DFT results

According to r2SCAN on HSE06 geometries, a Zr–Sc defect pair (Zr_Al–Sc_Al) in 2H-aluminum nitride (charge -1, spin 1, about Cs symmetry, nucleus: Al with 4 N at 1.80 to 1.91 Å, 3.2 Å from the atom with the most spin, mean of 2 alike) has a ²⁷Al quadrupolar coupling constant of -4.36 MHz and a spin density integrated over the atom's Voronoi cell of 0.012 electrons.